Simulation summary

compound; space group; system; method; result; experimental value
WZ indium phosphide; -; -3% (11-20) biaxial strain, out-of-plane dimension fixed; PET-OMat-S+D3(BJ) (machine-learned potential); "strain energy 22.91 meV atom⁻¹; ⟨σ∥⟩ (tension positive) -5.066 GPa"; -
NaAgO2; C2/m; +1.5% shear strain between [010] and [100]; DFT (PBEsol); lowest zone-center optical phonon frequency (negative if imaginary) 133.5 cm-1; -
TiSi2O6; C222; cell parameters taken from SnSi2O6; hybrid DFT (HSE06); calculated lowest direct bandgap 5.855 eV; -
AgO4I; I-42m; +2% biaxial strain in the (001) plane; HSE06+D3(BJ); calculated VBM–CBM gap 1.81 eV; unstrained AgO4I (I41/a): optical gap 1.69 eV (powder, direct, UV-vis diffuse reflectance)